{"compound": "GeSi3", "space_group": "P-4m2", "system": "cobalt replacing silicon (Co_Si), ordered alloy, Wyckoff 1c, site NN: 4 Si, d_avg = 2.36 Å", "method": "HSE06", "remark": "this method missed its lab check on levels", "emission width at 300 K (hole capture at charge -1) [eV]": 0.21}